tetragonal LaAg₂In₂ in I4/mmm, no. 139 by r2SCAN -> ε1 at 633 nm -5.0, imaginary part of the dielectric function at 633 nm 12
orthorhombic Ca₅Ge₂P₆ in Pbam, no. 55 by r2SCAN shifted to the HSE06 gap -> RI (long-wavelength limit) 3.20, high-frequency dielectric constant 10.3, refractive index at a wavelength of 589 nm 3.52, static electronic birefringence 0.373, optical anisotropy Δn (589 nm) 0.227, energy at which direct absorption first reaches 1 per micrometre 0.83 eV
monoclinic InGeS₃ in C2/m, no. 12 by HSE06 -> calculated Eg 1.41 eV
orthorhombic Mg₂Ir₅Si₃ in Cmc2₁, no. 36 by r2SCAN -> density of states at the Fermi level with spin-orbit coupling 0.37 per eV per atom, cohesion energy calculated with SO coupling 5.53 eV/atom
monoclinic Co₂Rh₂Pt in C2/m, no. 12 by r2SCAN -> D(EF) 0.93 per eV per atom
orthorhombic EuAuIn₂ in Cmcm, no. 63 by r2SCAN -> stiffness matrix element C11 109 GPa, stiffness matrix element C12 44.2 GPa, stiffness matrix element C13 56.0 GPa, stiffness matrix element C22 100 GPa, stiffness matrix element C23 30.7 GPa, stiffness matrix element C33 88.5 GPa
HfFe3Zn9 in C2/m by r2SCAN -> plasma energy 2.96 eV, root-mean-square Fermi velocity 3.55 ×10⁵ m/s, product of electrical resistivity ρ and carrier mean free path λ 21.4 ×10⁻¹⁶ Ω m², minimum plasma frequency 2.82 eV, maximum plasma energy ħω_p 3.20 eV, ρ × λ (best axis) 19.0 ×10⁻¹⁶ Ω m²
orthorhombic SrRhO₃ in Cmcm, no. 63 by r2SCAN -> color coordinate L* 60, color coordinate a* 1, CIE b* -2, chroma C* 2
ZnMnTi2O6 in R3 by r2SCAN+U -> mean Bader basin volume V_Bader of Zn 9.0 Å3, mean Bader basin volume V_Bader of Mn 9.7 Å3, mean Bader basin volume V_Bader of Ti 6.9 Å3, mean Bader basin volume V_Bader of O 12.3 Å3
orthorhombic Ag₅As in Cmmm, no. 65 by r2SCAN -> average interband contribution to Im(ε) in the 800–2500 nm range 36
monoclinic K₂CrTe₃O₁₂ in C2/m, no. 12 by HSE06 -> calculated Eg^dir 2.51 eV, calculated Eg (with SOC) 2.32 eV
hexagonal Ta₂RhGa₃ in P6₃/mmc, no. 194 by r2SCAN -> distance between nearest gallium atoms 2.48 Å, closest Rh–Ga contact distance 2.51 Å, distance between nearest tantalum atoms 2.86 Å